DFT results

crystal	case	method	remark	result
β-Si3N4(10-10) with 4.5 NH2 and 4.5 NH per nm²	surface N atom (bonded to 2 H and Si; accepting an H bond from N, donating an H bond to N; level with the surface's top heavy atom; one of 6 alike)	r2SCAN on r2SCAN+rVV10 geometries	-	Bader charge on N in the ground state -1.63 e; Bader charge of N with the core hole (hole charge included) -1.41 e
bare NiSi(010), in the setting Pnma, whose b is the shortest axis	N atom (bonded to 2 C and Si; one of 2 alike) of intact adsorbed SiH(NMe2)3, coverage 0.89 per nm²	r2SCAN on r2SCAN+rVV10 geometries	the thin slab distorts; the surface is metastable, as it has a lower form; at best metastable, as a reacted form is lower; the hole is probably overscreened in this small cell	Bader charge of N with the core hole (hole charge included) -1.32 e; core-hole-induced increase in the adsorbate's Bader electron count (overestimates CT) 0.50